DFT results

Task: estimate the a learned potential, on a structure that the potential relaxed and DFT didn't result for rhombohedral Zr2CoB3 (#148).
Answer: MLIP-relaxed volume (no DFT relaxation) 11.40 Å³/atom, MLIP formation energy (MLIP-relaxed structure, no DFT relaxation) -0.694 eV/atom and ΔE_MLIP vs. competing phases (MLIP-relaxed, not DFT-relaxed) 191 meV/atom

Task: estimate the a learned potential, on a structure that the potential relaxed and DFT didn't result for rhombohedral ZrTa2SnC2 (#166).
Answer: MLIP-relaxed volume (no DFT relaxation) 15.07 Å³/atom, MLIP formation energy (MLIP-relaxed structure, no DFT relaxation) -0.708 eV/atom and ΔE_MLIP vs. competing phases (MLIP-relaxed, not DFT-relaxed) 49 meV/atom